Calculated properties

r²SCAN + Landauer transport run on Co solute at the fcc Cu Σ3 (112)[1-10] STGB, substituted for Cu, areal solute concentration 3.19 atoms/nm² (remark: this method missed its lab check on pure metals' clean boundaries; the solute hardly binds there; the solute's site lies off the boundary plane; the functionals differ widely on the added resistance; what a magnetic solute adds depends strongly on the functional; may not be converged) finished: RA of the spin-up channel alone = 0.218 fΩ m², RA_↓ = 0.458 fΩ m²